We ran r2SCAN on an Al–F defect pair (Al(Si)–F(O)) in sinoite (disilicon dinitride oxide) (charge 0) and found that its N Bader charge averaged over 2 atoms located 3.5 Å from the center of the defect is -2.31 e and its Bader charge of one Si atom 3.6 Å from the defect center is 3.13 e.
When a Sn–Cu defect pair (Sn(Hf)–Cu(i)) in monoclinic hafnia (P2_1/c) (charge +2, spin 1/2, about C1 symmetry, nucleus: O with 1 Cu at 1.91 Å and 3 Hf at 2.15 to 2.21 Å, 1.91 Å from the atom with the most spin) is calculated with DD-PBE0 on HSE06 geometries, the isotropic hyperfine parameter a for ¹⁷O is -38.9 MHz, the ¹⁷O dipolar hyperfine coupling T (A∥ = a_iso + 2T) is -16.8 MHz, the ¹⁷O NQCC is -3.31 MHz and the atomic spin population (Voronoi partitioning) is 0.093 electrons.
We ran RPBE-D3(0) on r2SCAN+rVV10 geometries on a single N atom on free-standing single-layer 1H-WS2 with a monovacancy in the upper S plane (where it lands from below) and found that its total magnetic moment μ_tot (spin contribution) is 1 μ_B.
When thermal ALD of RhAl on Al/Rh-terminated RhAl(110) from RhCp(CO)2, then Al(C2H5)3 (doses: 10 Pa for 2 s then 100 Pa for 10 s, with 5 s purges) is calculated with a mean-field microkinetic model on RPBE//rev-vdW-DF2 (worse than guessing on published processes) (remark: this model missed its lab check; the model has no sink for the precursor's carbon, so any that stays limits growth; no growth of RhAl, with solid C favoured; that may be false, as this functional puts deposition too far uphill; not yet steady), the net Al growth per cycle at 300 °C is 0.00 atoms/nm² and the net Rh growth per cycle at 300 °C is 0.00 atoms/nm².
When a surface O atom (bonded to 3 Zr, and to Ti of the adsorbate; 0.8 Å below the adsorbate-free surface's top heavy atom) beside the adsorbed product of the step O-H* + TiCl4 → O-TiCl3* + HCl on OH-terminated m-ZrO2(-111) (4.5 bridging OH nm⁻²) (coverage 0.75 per nm²) is calculated with PBEsol ΔSCF on r2SCAN+rVV10 geometries (remark: its lab check passed, but had no case like this; the product may have lower forms), the O 1s binding energy (referenced to the vacuum level of the adsorbate-free surface, calibrated to one measured line) is 535.01 eV and the XPS chemical shift of O 1s from the substrate component is 0.18 eV.
When the first transition state in the aqueous oxidation of the Si-H bond of Si(OSiH3)2(SiH3)-H (a cluster model of silicon's native oxide) by peracetic acid with HF (3 further explicit waters, etchant at 1 mol/L, its parts already together, multistep oxidation; at this point: Si-O forms and H transfer) is calculated with ωB97M-V/SMD//B3LYP-D4, the Wiberg bond index of the Si–H bond to the leaving group is 0.85, the net atomic charge of the silicon centre from intrinsic atomic orbitals is 1.19 e, the partial charge on the leaving hydrogen from intrinsic atomic orbital analysis is -0.19 e and the Wiberg bond index of the forming Si–O bond is 0.27.
When diffusion of the pair of substitutional Cl and a vacancy on Al sites in bulk Al3Sc is calculated with PBEsol (remark: the same calculation in r2SCAN missed its lab check), the Em is 1.51 eV.
We ran RPBE on r2SCAN geometries on vacancy-mediated migration of Pd in ruthenium monosilicide (Pm-3m) (on Ru's site, paired with a vacancy of Ru) (remark: not checked against measurements; may not be converged with the cell's size) and found that its binding energy of the solute–vacancy pair (positive values mean binding) is 0.33 eV.
When solid-phase Fe3(CO)9S2 (molecular crystal, space group P-1, 2 formula units per primitive cell) is calculated with r2SCAN-D4//rev-vdW-DF2 (remark: the same calculation in rev-vdW-DF2 missed its lab check on differences between like compounds), the static energy of sublimation ΔE_sub, phonons and molecular vibrations excluded is 109.2 kJ/mol, the subl. enthalpy (298 K) is 104.5 kJ/mol and the D4 London dispersion contribution to the sublimation energy (no vibrations) is 72.7 kJ/mol.
When AlN(0001) with 75% of the surface Al atoms terminated by OH and 25% by H2O, after adsorption of 6.0 HCl/nm² (1.00 nm² cell) is calculated with r2SCAN+rVV10 (remark: a rebuilt layer, which a real surface needn't reach; the polar slab has an unscreened field; the starting surface has a lower form), the q_H from Bader charge analysis, averaged over added H with 1 N in the first coordination shell is 0.38 e and the d(H-N), mean for added H bonded to 1 N is 1.020 Å.
When the third saddle point on the path by which H3PO4 cleaves the Si–N bond of the silicon nitride model compound SiF3-NHSi(OH)3 in water (3 further explicit waters, etchant at 1 mol/L, associative path; at this point: Si-O forms) is calculated with ωB97M-V/SMD//B3LYP-D4, the Wiberg bond index of the Si–N bond to the leaving group is 0.47, the net atomic charge of the silicon centre from intrinsic atomic orbitals is 2.01 e, the partial charge on the leaving nitrogen from intrinsic atomic orbital analysis is -0.97 e and the Wiberg bond index of the forming Si–O bond is 0.04.
When a Zn atom (bonded to 5 O; to 4 O without the defect; 2.56 Å from the defect) at interstitial H (charge +1; as a hydroxyl; nearest metals Zn at 2.4 Å, Zn at 2.5 Å, Zn at 2.6 Å, Zn at 2.7 Å and In at 2.7 Å) in indium zinc oxide (amorphous, 1 In per 2 Zn) is calculated with r2SCAN (remark: such values missed their lab check; a learned potential made the glass; the sign means little, as η is near 1), the ⁶⁷Zn quadrupolar coupling constant C_Q is -12.0 MHz and the quadrupole asymmetry parameter η is 1.